Simulation summary

| Formula | Symmetry | Functional | Result |
|---|---|---|---|
| LiFeO2 | C2/m | HSE06 | cell volume per atom 9.2 Å³ per atom |
| tetragonal Cd15PbGe8Si8P32 | P-4 | r2SCANh | ΔHf -0.21 eV per atom |